Computed values

Compound, Space group, System, Method, Remark, Highest stable charge q [e], Lowest stable charge state q [e]
ordered Hf0.5Zr0.5O2, P2_1, "point defect Gd_Zr, chemically ordered alloy", hybrid DFT (HSE06), not checked against measurements, 1, -1
cubic diamond (carbon), -, point defect Ag_C, r²SCAN with HSE06 band edges, -, 2, -2
alpha-aluminum(III) oxide, -, point defect Si_i, DD-RSH-CAM, a lower state may be missing; this method missed its lab check, 4, -4
tetragonal lead(II) titanate, -, point defect W_Ti, DD-RSH-CAM, a further charge may be stable, 2, 0.00